{"compound": "cubic Tl2SiF6", "space_group": "Fm-3m", "system": "gap: HSE06, wavelength: 589, thickness: 500", "method": "r2SCAN meta-GGA", "theoretical Kane energy at the minimum direct band gap [eV]": 4.21}
{"compound": "cubic KBaAs", "space_group": "F-43m", "method": "r2SCAN+rVV10", "theoretical Kane energy at the minimum direct band gap [eV]": 0.04}